DFT results

Ti3InC2 MAX phase
functional: HSE
density of states N(E) averaged over approximately EF ± 0.4 eV: 0.221 states/eV per atom

Hf2NbSe6 in R-3
functional: r2SCAN+D3(BJ)
density of states N(E) averaged over approximately EF ± 0.4 eV: 0.457 states/eV per atom

Ti7MnGe4 in C2/m, +1.6% biaxial strain in the (001) plane
functional: HSE
density of states N(E) averaged over approximately EF ± 0.4 eV: 0.535 states/eV per atom
strain energy per atom: 8.731 meV/atom
mean biaxial stress (tension positive): 5.422 GPa

ZrSn3Te8 in P2/m
functional: rev-vdW-DF2
density of states N(E) averaged over approximately EF ± 0.4 eV: 0.736 states/eV per atom

Ti2PtNiSi2 in Pmn21, on the lattice of Ti2PtPdSi2
functional: r²SCAN
remark: doubtful: the average over energy may be far from the value at the Fermi level itself, and can even change the other way
density of states N(E) averaged over approximately EF ± 0.4 eV: 0.475 states/eV per atom

TiRu2RhAl2 in P2/m
functional: DFT-LDA
density of states N(E) averaged over approximately EF ± 0.4 eV: 0.458 states/eV per atom

NiRh3Al6 in Amm2
functional: DFT-LDA
density of states N(E) averaged over approximately EF ± 0.4 eV: 0.419 states/eV per atom

HfTa3In8 in I4/mmm
functional: rev-vdW-DF2
density of states N(E) averaged over approximately EF ± 0.4 eV: 0.454 states/eV per atom

CdO in Fm-3m
functional: BEEF-vdW
density of states N(E) averaged over approximately EF ± 0.4 eV: 0.355 states/eV per atom
max. Γ phonon freq. (computed cell): 390.0 cm-1

Y4Sn3Ge in Cm
functional: GGA-PBEsol
density of states N(E) averaged over approximately EF ± 0.4 eV: 0.544 states/eV per atom
max. Γ phonon freq. (computed cell): 194.5 cm-1
mixing energy relative to YSn and YGe in the Cmcm structure: 24.54 meV/atom

L12 HfIr3
functional: WC
density of states N(E) averaged over approximately EF ± 0.4 eV: 0.725 states/eV per atom

In2Al4N3As3 in P3m1
functional: GGA-PBEsol
density of states N(E) averaged over approximately EF ± 0.4 eV: 0.117 states/eV per atom
Voigt–Reuss–Hill shear modulus: 33.27 GPa
Young's modulus (Voigt–Reuss–Hill average): 89.15 GPa
elastic tensor component C11: 131.7 GPa
elastic tensor component C12: 64.88 GPa
elastic tensor component C13: 66.47 GPa

hcp In
functional: mBEEF
density of states N(E) averaged over approximately EF ± 0.4 eV: 0.453 states/eV per atom

LiNi3 in Pm-3m
functional: GGA-PBEsol
density of states N(E) averaged over approximately EF ± 0.4 eV: 1.351 states/eV per atom
spin polarization near the Fermi level: -32.03 %
max. Γ phonon freq. (computed cell): 495.4 cm-1
maximum atom-resolved spin moment: 0.472 μB

La4Pb3GeO4 in I4mm
functional: GAM
remark: doubtful
density of states N(E) averaged over approximately EF ± 0.4 eV: 0.403 states/eV per atom

MnRuSn4 in I422
functional: r²SCAN
density of states N(E) averaged over approximately EF ± 0.4 eV: 0.458 states/eV per atom
spin polarization near the Fermi level: -19.73 %
max. Γ phonon freq. (computed cell): 220.2 cm-1
maximum atom-resolved spin moment: 3.553 μB
mixing energy relative to MnSn2 and RuSn2 in the I4/mcm structure: -46.20 meV/atom

Rh4Ni in C2/m
functional: AM05
density of states N(E) averaged over approximately EF ± 0.4 eV: 1.483 states/eV per atom
spin polarization near the Fermi level: -6.84 %
maximum atom-resolved spin moment: 0.462 μB

CdCrSn in P4/nmm
functional: rVV10
density of states N(E) averaged over approximately EF ± 0.4 eV: 0.671 states/eV per atom
max. Γ phonon freq. (computed cell): 219.2 cm-1
maximum atom-resolved spin moment: 3.187 μB

ordered Ta2.5Nb1.5Au in Amm2
functional: r²SCAN
density of states N(E) averaged over approximately EF ± 0.4 eV: 0.923 states/eV per atom
max. Γ phonon freq. (computed cell): 210.5 cm-1
mixing energy relative to Ta4Au and Nb4Au in the Fmmm structure: -3.872 meV/atom

Al4N2AsSb in Pmm2
functional: r²SCAN
density of states N(E) averaged over approximately EF ± 0.4 eV: 0.167 states/eV per atom

Ca3EuSn8 in P-3m1
functional: HISS
density of states N(E) averaged over approximately EF ± 0.4 eV: 0.114 states/eV per atom
spin polarization near the Fermi level: 6.78 %
max. Γ phonon freq. (computed cell): 178.3 cm-1
maximum atom-resolved spin moment: 7.019 μB
mixing energy relative to CaSn2 and EuSn2 in the P-3m1 structure: -0.866 meV/atom

La2EuCaMg2 in I4/mmm
functional: GGA-PBEsol
density of states N(E) averaged over approximately EF ± 0.4 eV: 1.911 states/eV per atom
spin polarization near the Fermi level: 41.85 %
Voigt–Reuss–Hill shear modulus: 15.56 GPa
Young's modulus (Voigt–Reuss–Hill average): 38.97 GPa
elastic tensor component C11: 56.38 GPa
elastic tensor component C12: 2.44 GPa

Ta4Mo3 in P6/mmm
functional: DFT-LDA
density of states N(E) averaged over approximately EF ± 0.4 eV: 0.813 states/eV per atom

PtMn in P4/mmm
functional: MVS
remark: doubtful: the run may have ended in a false, metastable or unconverged electronic or spin state
density of states N(E) averaged over approximately EF ± 0.4 eV: 0.331 states/eV per atom
maximum atom-resolved spin moment: 4.114 μB
experiment: ordered moment = 4.3 μB (for Mn, atomically ordered)

AgPd2Sn in P4/mmm
functional: optB88-vdW
density of states N(E) averaged over approximately EF ± 0.4 eV: 0.432 states/eV per atom

La5YAu4Ag2 in I4mm
functional: optB86b-vdW
density of states N(E) averaged over approximately EF ± 0.4 eV: 0.968 states/eV per atom

CaNi2P2 in Fmmm, on the lattice of SmNi2P2
functional: AM05+U
density of states N(E) averaged over approximately EF ± 0.4 eV: 0.516 states/eV per atom

ordered BaAu2Al0.5Ga0.5Ge in C222
functional: r²SCAN
density of states N(E) averaged over approximately EF ± 0.4 eV: 0.430 states/eV per atom
max. Γ phonon freq. (computed cell): 233.7 cm-1
mixing energy relative to BaAu2GaGe and BaAu2AlGe in the I-4m2 structure: -1.040 meV/atom

La4Pt2Cu3Ag3 in Fmm2
functional: HISS
remark: doubtful: it relaxed to a cell whose proportions differ from the given one's by over 8%
density of states N(E) averaged over approximately EF ± 0.4 eV: 0.535 states/eV per atom
mixing energy relative to La2PtCu3 and La2PtAg3 in the Pmm2 structure: 13.22 meV/atom

Hf4PbGeAs6 in I-42m
functional: r²SCAN
density of states N(E) averaged over approximately EF ± 0.4 eV: 0.380 states/eV per atom
max. Γ phonon freq. (computed cell): 247.6 cm-1
mixing energy relative to Hf2GeAs3 and Hf2PbAs3 in the P-4m2 structure: 22.00 meV/atom

Ta2C in Fd-3m
functional: optB88-vdW
density of states N(E) averaged over approximately EF ± 0.4 eV: 0.669 states/eV per atom

Pd2Pt2Ge in Pm
functional: r2SCAN+SOC
density of states N(E) averaged over approximately EF ± 0.4 eV: 0.552 states/eV per atom
mixing energy relative to Pd4Ge and Pt4Ge in the Cmmm structure: -14.12 meV/atom